First-principles data

VHf6Sb2 (P31m) by r2SCAN => lattice constant a 7.675 Å, c lattice constant 3.720 Å
Y4Se3O2 (C2/m), P atom occupying a Se lattice site (6-fold site), site fraction 1/9 by r2SCAN => lattice constant a 12.69 Å, unit-cell edge length b 3.900 Å, c lattice constant 8.836 Å, average of the 6 shortest interatomic distances from the doping site 2.736 Å, relative change in mean atomic volume 0.446 %
Fe2NbBa3O9 (P-3m1) by r2SCAN => lattice constant a 5.678 Å, c lattice constant 6.973 Å
rhombohedral Al4C3 (R-3m), Sb substituting for C (5-fold site), 1 in 27 by r2SCAN => lattice constant a 3.380 Å, c lattice constant 25.30 Å, average of the 5 shortest interatomic distances from the doping site 2.442 Å, relative change in mean atomic volume 3.964 %
In3PAs2 (P21) by r2SCAN => lattice constant a 4.262 Å, unit-cell edge length b 7.001 Å, c lattice constant 11.28 Å
CdKFr2F6 (I4/m), S atom occupying a F lattice site (site 1 of 2), site fraction 1/18 by r2SCAN => lattice constant a 6.647 Å, c lattice constant 9.535 Å, average distance from the dopant atom to the nearest neighboring atom 2.391 Å, relative change in mean atomic volume 2.203 %
Co5Rh3Ru4 (P3m1), Pt atom occupying a Rh lattice site (site 1 of 3), doped with 8.33% platinum by r2SCAN => lattice constant a 2.652 Å, c lattice constant 24.94 Å, average of the 12 shortest interatomic distances from the doping site 2.665 Å, relative change in mean atomic volume 0.260 %
Ga6Cu4Y (P-6m2), Si atom occupying a Ga lattice site (12-fold site), doped with 5.56% silicon by r2SCAN => lattice constant a 7.005 Å, c lattice constant 3.953 Å, average of the 12 shortest interatomic distances from the doping site 2.789 Å, relative change in mean atomic volume -0.299 %
body-centered cubic niobium metal, substitutional Ba atom, doped with 12.5% barium by r2SCAN => lattice constant a 3.373 Å, average of the 8 shortest interatomic distances from the doping site 2.921 Å, relative change in mean atomic volume 6.560 %
SrPt2B (P3212), Cl substituting for B, 1 in 9 by r2SCAN => lattice constant a 5.763 Å, c lattice constant 7.643 Å, relative change in mean atomic volume 3.975 %
calcium metavanadate (CaV2O6) (C2/m), Bi atom occupying a vanadium lattice site, site fraction 1/6 by r2SCAN => lattice constant a 10.17 Å, unit-cell edge length b 3.706 Å, c lattice constant 7.160 Å, average of the 5 shortest interatomic distances from the doping site 2.052 Å, relative change in mean atomic volume 2.212 %
Ta7Nb5 (Cmmm), Cr substituting for Nb (site 3 of 3), 1 in 10 by r2SCAN => lattice constant a 6.592 Å, unit-cell edge length b 19.70 Å, c lattice constant 3.287 Å, average of the 8 shortest interatomic distances from the doping site 2.773 Å, relative change in mean atomic volume -1.471 %
ZnIr2Hf (Fm-3m), Al atom occupying a Zn lattice site, site fraction 1/8 by r2SCAN => lattice constant a 6.272 Å, average of the 8 shortest interatomic distances from the doping site 2.686 Å, relative change in mean atomic volume 0.102 %
CoUBa2O6 (Fm-3m), In atom occupying a Co lattice site, site fraction 1/4 by PBEsol => lattice constant a 8.350 Å, average of the 6 shortest interatomic distances from the doping site 2.103 Å, relative change in mean atomic volume 2.959 %
Ti4Nb4Ir (I4/mmm) by r2SCAN => lattice constant a 9.761 Å, c lattice constant 3.184 Å, theoretical density 8.267 g/cm^3, average nearest-neighbor distance ⟨dNN⟩ 2.743 Å, shortest interatomic distance 2.707 Å
WMnBaO6 (P312) by HSE06 => lattice constant a 5.098 Å, c lattice constant 5.741 Å, theoretical density 6.066 g/cm^3, average nearest-neighbor distance ⟨dNN⟩ 1.984 Å, shortest interatomic distance 1.893 Å